DFT results

formula; space group; case; functional; remark; result
monoclinic strontium platinum oxide Sr₃Pt₂O₆; C2/c, no. 15; electrons as charge carriers; r2SCAN + SOC; The electrons are so heavy that they may hop rather than move in bands, which the calculation assumes; "Seebeck coefficient at 600 K (doping 1e+18 per cm³) -808 μV/K; Seebeck coefficient at 600 K (doping 1e+19 per cm³) -610 μV/K; Seebeck coefficient at 600 K (doping 1e+20 per cm³) -412 μV/K; Seebeck coefficient at 600 K (doping 1e+21 per cm³) -212 μV/K"
tetragonal rhodium tungsten oxide Rh₂WO₆; P4₂/mnm, no. 136; mobile holes (h⁺); r2SCAN + SOC; The undoped crystal's own electrons and holes change the coefficient by 10 μV/K or more up to 10²⁰ per cm³ at 300 K, up to 10²¹ at 600 K and up to 10²¹ at 900 K, and the second set's often at heavier doping and lower temperature too. Those values, of which some even have their sign reversed, hang on the gap, and on giving electrons and holes the same relaxation time. r2SCAN usually makes a gap too narrow. HSE06 gives these bands a gap of 1.21 eV; "Seebeck coefficient at 900 K (doping 1e+18 per cm³) -69 μV/K; Seebeck coefficient at 900 K (doping 1e+19 per cm³) -67 μV/K; Seebeck coefficient at 900 K (doping 1e+20 per cm³) -48 μV/K; Seebeck coefficient at 900 K (doping 1e+21 per cm³) 102 μV/K"